CCH2CH2CO + O → CCHCH2CO + OH reaction with all species adsorbed on Ru(0001) by RPBE//rev-vdW-DF2 → ΔE‡ from the separately adsorbed reactants 1.75 eV
layered hexagonal (held flat) Al0.75Sc0.25N with B on 8.33% of the cation sites, clamped to the wurtzite phase's (0001) plane at +3% biaxial strain, one quasi-random Al32Sc12B4N48 cell by DFT-r2SCAN (remark: not checked against measurements) → a-axis lattice constant 3.306 angstrom, lattice constant c 4.417 angstrom
Si(110) slab with H atoms on the remaining surface sites, band of the antisymmetric stretch of H bonded to two Si (one mode per cell) at the reacting site after the step SiH2CH3* → SiH* + CH4(g) (at two bonded surface atoms (Si-SiH2CH3 and Si-H)), slab model with a cell area of 1.3 nm² by DFT-PBEsol (remark: not checked against measurements; the product may have lower forms) → IR intensity per cell with the field normal to the surface 45 km/mol
Si-O bond-breaking step in wet etching of Al silicate by aqueous HF plus H3O⁺ (cluster model Si(OH)3-OAl(OH)2(H2O)), 1 M pre-complexed etchant, +3 explicit H2O, associative route, alternative to the lowest route found by PBE0-D3(BJ)/SMD//B3LYP-D4 (remark: this method missed its lab check; the metal has fewer neighbors than in many solids, so may react far more easily than its film; the metal may hold too few waters; forms with a further bridge, which can be much lower, were left out) → activation free energy at 25 °C (largest rise from the reactants or any earlier minimum) 55.4 kJ/mol
amorphous InGaZnO4 of low density (4.75 g/cm³), O atom (bonded to 2 Ga and 1 Zn; 2.70 Å from the defect) at interstitial H (charge -1; as H on metal; nearest metals In at 1.7 Å, Zn at 2.8 Å, Ga at 3.6 Å and Ga at 3.8 Å) by DFT-r2SCAN (remark: not checked against measurements; a learned potential made the glass; usually not the lowest form at this charge; without the cell's charged background, about 0.2 eV higher per unit of positive charge; with the core hole its sign may differ) → initial-state O 1s binding energy relative to the average for oxygen in the defect-free film 0.40 eV, O 1s binding energy shift in the initial-state approximation, relative to the same atom without the defect -0.07 eV
hydroxylated (-111) surface of monoclinic ZrO2, with 4.5 bridging OH groups per nm², tetrakis(dimethylamido)hafnium adsorbed, 1.33 nm² periodic slab model by transition-state theory on rev-vdW-DF2//r2SCAN+rVV10 (remark: not checked against measurements; includes a rearrangement of the surface) → Arrhenius desorption activation energy of the intact molecule at 250 °C 2.20 eV, log10 of the molecular desorption rate constant in s⁻¹ at 150 °C -1.0, log10 of the molecular desorption rate constant in s⁻¹ at 250 °C 4.0, log10 of the molecular desorption rate constant in s⁻¹ at 350 °C 7.4, log10 of the molecular desorption rate constant in s⁻¹ at 450 °C 9.9
dissociative (e,2e) ionization of gas-phase W(OH)2 to OH⁺ and neutral W(OH) by CCSD(T)//ωB97X-D3(BJ) (remark: not checked against measurements; a ground state's spin is unsure) → reaction threshold energy from thermochemistry at 0 K 18.27 eV
outward diffusion of O at the ferromagnetic Co(0001) surface, 2.1 O nm⁻², initial state: lowest-energy site 2.15–4.3 Å deep, final state: lowest-energy site ≤ 2.15 Å deep by r2SCAN+rVV10 on rescaled rev-vdW-DF2 geometries → energy barrier for the entire pathway, neglecting zero-point vibrational energy 1.80 eV
α-cristobalite SiO2(101) with 4.9 Q³ silanols/nm², Zn atom (in Cl3HfOZn; bonded to O, and to O of the surface) of the adsorbed product of the step Zn-O-H* + HfCl4 → Zn-O-HfCl3* + HCl (earlier: ZnMe2 binds at O-H and loses Me as CH4, then H2O replaces the grafted group's Me with OH, releasing CH4), adsorbed at an areal density of 0.61/nm² by PBEsol ΔSCF on r2SCAN+rVV10 geometries (remark: its lab check passed, but had no case like this; its calibration, in a metal, may not carry over; the product may have lower forms) → BE(Zn 2p3/2) relative to E_vac of the surface prior to adsorption (single-line experimental calibration) 1028.12 eV
rhombohedral Bi2Te3 (space group R-3m), Cl on Te's site, on the 3a site with 6 Bi neighbours at a mean 3.27 Å, with the pure elements as reservoirs by rev-vdW-DF2 with HSE06 band edges (remark: not checked against measurements) → E_form (E_F at midgap) -1.07 eV, defect charge state q (E_F at midgap) 1 e
(334)[1-10] STGB in β-Sn by DFT-r2SCAN (remark: not checked against measurements; r2SCAN puts another bulk phase lower; a lower structure may exist; the work of separation may be too high; the boundary is a wide layer) → work of separation, W_sep 0.75 J/m2
the gas-phase dissociative ionization e⁻ + MoFCl → MoCl + F⁺ + 2 e⁻ by PBE0-D3(BJ)//ωB97X-D3(BJ) (remark: not checked against measurements) → reaction threshold energy from thermochemistry at 0 K 22.39 eV
GaN, sulfur at the nitrogen position neighboring a native nitrogen interstitial, charge 0, atom: N with 1 S at 1.64 Å and 3 Ga at 1.87 to 2.28 Å, 1.6 Å from the defect by PBEsol ΔSCF on r2SCAN geometries (remark: such values missed their lab check) → change in nitrogen 1s binding energy from its perfect-crystal value -0.41 eV
monoclinic HfO2 (space group P21/c), cobalt interstitial, charge +1, spin 1, about Ci symmetry, nucleus: Hf with 7 O at 2.08 to 2.26 Å and 1 Co at 2.48 Å, 2.48 Å from the atom with the most spin, mean of 2 alike by DD-PBE0 on HSE06 geometries (remark: hardly checked against measurements for such a metal; the isotropic part lacks core polarization) → A_iso(¹⁷⁷Hf) -6.10 MHz, dipolar ¹⁷⁷Hf hyperfine coupling constant T (A∥ = a_iso + 2T) -0.48 MHz
gaseous FeS2, name: iron disulfide by ωB97X-D3(BJ) (remark: a ground state's spin is unsure) → ZPE 0.057 eV
ZrSiO4 (space group I41/amd), zirconium-site vacancy, charge -2, atom: O with 1 O at 1.49 Å, 1 Si at 1.71 Å and 1 Zr at 2.38 Å, 2.3 Å from the defect by r2SCAN ΔSCF (remark: such values missed their lab check) → initial-state O 1s binding-energy shift with respect to the pristine crystal 2.05 eV
wurtzite AlN, (0001) film at 0% biaxial strain, single domain by DFT-PBEsol (remark: not checked against measurements) → stiffness tensor element c11 378 GPa, stiffness tensor element c12 136 GPa, stiffness tensor element c13 107 GPa, stiffness tensor element c33 354 GPa, stiffness tensor element c44 111 GPa
NH/H/Si0.5Ge0.5(100)-(2×1) with 1 ML H, i.e. one H per surface dimer atom, coverage 0.82 per nm², reacted: NH2 (with H from the surface, on Si) by RPBE-D3//r2SCAN+rVV10 (remark: not checked against measurements; one random arrangement of the alloy; other products may be lower) → adsorption energy of the reacted state relative to the gas-phase molecule (negative if exothermic) -4.56 eV
the MnP-type PtSi(010) / 7 atomic planes of Ta-terminated rock-salt TaN(111) / MnP-type PtSi(010) junction, listed from the bottom up, matched at 1:4:1 surface cells, strained by up to 2.9%, each crystal's close-packed rows turned from the last one's by 15° then 15° by PBEsol + SOC + Landauer transport (remark: the same calculation in r2SCAN missed its lab check on sharp joins of pure metals; an idealized interface; a layer is distorted or partly rebuilt) → resistance-area product 5.02 fΩ m², mean electron reflectivity 66.4 %, Landauer conductance per unit area 0.1324 ×10¹⁵ S/m²
gaseous tris(dimethylamido)antimony (Sb(NMe2)3), Sb atom (bonded to 3 N), isolated molecule by PBEsol ΔSCF on r2SCAN+rVV10 geometries (remark: its lab check passed, but lacked some of these elements) → Sb 3d5/2 binding energy shift relative to Sb bonded to 3 H in gas-phase SbH3 -0.88 eV
wurtzite-structure GaN containing 12.5 at.% zinc and 4.17 at.% molybdenum relative to total cations, zero stress, single Ga40Zn6Mo2N48 SQS, lowest-energy unconstrained switching path found, 48 f.u. reversed by r2SCAN+rVV10 → average volume per cation in the transition-state structure 23.48 Å^3, axial ratio c/a at the transition state 1.632, theoretical band gap (at the transition state) 0.65 eV
gaseous Zr(iPr)(OMe)2, name: isopropyldimethoxozirconium by ωB97M-V//ωB97X-D3(BJ) (remark: not checked against measurements) → adiabatic ionization potential with rearrangement of the cation 5.44 eV
gas-phase dissociation BCl(NMe2)⁺ → BCl + NMe2⁺ by ωB97M-V//ωB97X-D3(BJ) (remark: not checked against measurements; a ground state's spin is unsure; the ion is taken intact, though it has a lower isomer) → D(0 K) 6.11 eV
beta-Si3N4, niobium at the silicon position, total magnetic moment 2 μB for q = -1 and 1 μB for q = -2 by HSE06 + one-dimensional multiphonon theory (remark: such values missed their lab check badly, and real capture can be far faster) → direct non-radiative multiphonon capture cross-section for electrons at 300 K, defect initially in charge state -1 2.9e-17 cm², direct non-radiative multiphonon capture cross-section for electrons at 150 K, defect initially in charge state -1 4.6e-18 cm², direct non-radiative multiphonon capture cross-section for electrons at 450 K, defect initially in charge state -1 6.2e-17 cm², nonradiative electron capture coefficient at 300 K, direct multiphonon emission, for a center initially in charge state -1 3.9e-10 cm³/s, E_a of the electron capture cross section around 300 K, defect initially in charge state -1 0.06 eV